Computed values

formula  space group  system  lab value  method  result
Al8BSi5  R-3m  -  -  PBEsol  density 2.222 g/cm^3; nearest-neighbor distance averaged over all atoms 2.429 angstrom; lattice parameter along the a axis 3.905 angstrom; lattice parameter c 62.33 angstrom; average first-shell bond length around the Si site 2.483 angstrom
Co2PdSi6  P-3m1  -  -  PBE  density 5.222 g/cm^3; nearest-neighbor distance averaged over all atoms 2.311 angstrom; lattice parameter along the a axis 3.852 angstrom; lattice parameter c 9.721 angstrom; average of the 8 shortest interatomic distances from the Pd site 2.493 angstrom
monoclinic Si11 Sn1  Cm, #8  -  -  PBE  density 2.751 g/cm^3; nearest-neighbor distance averaged over all atoms 2.378 angstrom; lattice parameter along the a axis 13.04 angstrom; unit-cell edge length b 3.929 angstrom; lattice parameter c 11.14 angstrom; lattice angle β of the conventional cell 115.3 °
CsCl-type RuSi  -  -  density = 8.5 g/cm³ (β, B2), a = 2.9 Å (α, CsCl type)  PBEsol  density 8.698 g/cm^3; nearest-neighbor distance averaged over all atoms 2.521 angstrom; lattice parameter along the a axis 2.911 angstrom; average of the 8 shortest interatomic distances from the Ru site 2.521 angstrom
cubic Cu1 S1  F-43m, #216  -  Cu1 S1 (covellite, P63/mmc): density = 4.682 g/cm³ (298 K, X-ray density); Cu1 S1 (zincblende, F-43m): a = 5.387 Å (film, electron diffraction)  r²SCAN  density 4.610 g/cm^3; nearest-neighbor distance averaged over all atoms 2.236 angstrom; lattice parameter along the a axis 5.165 angstrom; average of the 4 shortest interatomic distances from the S site 2.236 angstrom
trigonal S1 Se3 Sn1 Ti1  P3m1, #156  -  -  PBE+D3(BJ)  density 5.309 g/cm^3; nearest-neighbor distance averaged over all atoms 2.592 angstrom; lattice parameter along the a axis 3.655 angstrom; lattice parameter c 11.78 angstrom; average of the 6 shortest interatomic distances from the Ti site 2.530 angstrom
Pb2Ga2S5  P-3m1  -  Pb2Ga2S5 (orthorhombic, Pbca): density = 5.85 g/cm³ (calculated from lattice parameters, X-ray diffraction)  rev-vdW-DF2  density 6.029 g/cm^3; nearest-neighbor distance averaged over all atoms 2.648 angstrom; lattice parameter along the a axis 3.768 angstrom; lattice parameter c 15.99 angstrom; average of the 6 shortest interatomic distances from the Pb site 2.908 angstrom
trigonal S7 Se1 Sn2 Ti2  P3m1, #156  -  -  PBE+D3(BJ)  density 4.237 g/cm^3; nearest-neighbor distance averaged over all atoms 2.512 angstrom; lattice parameter along the a axis 3.550 angstrom; lattice parameter c 22.86 angstrom; average of the 6 shortest interatomic distances from the Ti site 2.455 angstrom
CrNbC2  P-6m2  -  -  PBE  density 7.020 g/cm^3; nearest-neighbor distance averaged over all atoms 2.119 angstrom; lattice parameter along the a axis 2.903 angstrom; lattice parameter c 5.475 angstrom; average of the 6 shortest interatomic distances from the Cr site 2.072 angstrom
rock-salt AgF  Fm-3m  +0.5% biaxial strain in the (110) plane  unstrained AgF (rock salt (B1), Fm-3m): density = 7.076 g/cm³  PBEsol  density 7.261 g/cm^3; nearest-neighbor distance averaged over all atoms 2.433 angstrom; smallest first-neighbour distance of fluorine 2.433 angstrom; maximum distance from F to its first-shell neighbors 2.452 angstrom; ε⊥ (normal to the (110) plane) -1.105 %
cubic Laves phase NbCo2  -  +3% biaxial strain in the (001) plane  -  PBE  density 8.936 g/cm^3; nearest-neighbor distance averaged over all atoms 2.501 angstrom; smallest first-neighbour distance of niobium 2.742 angstrom; maximum distance from Nb to its first-shell neighbors 2.943 angstrom; ε⊥ (normal to the (001) plane) -2.602 %
tetragonal Ba1 Li4 N2  I41/amd, #141  -  -  PBEsol  density 3.137 g/cm^3; nearest-neighbor distance averaged over all atoms 2.088 angstrom; lattice parameter along the a axis 3.824 angstrom; lattice parameter c 27.97 angstrom; average of the 6 shortest interatomic distances from the Ba site 2.808 angstrom